Calculated properties

[PBE] Ruddlesden-Popper SrSm₂Al₂O₇: density = 6.55 g/cm3, decomposition energy ΔEd (compound minus competing phases) = 9 meV per atom
[r2SCAN+rVV10] MgPuO2(OH)4·2H2O [P1]: density = 4.57 g/cm3, energy of cohesion = 4.25 eV/atom
[r2SCAN+D4] PtBrCl [Cm]: density = 6.62 g/cm3
[r²SCAN] Pb₂Th₅O₁₁F₂ [Imm2]: density = 9.14 g/cm3, energy of cohesion = 7.02 eV/atom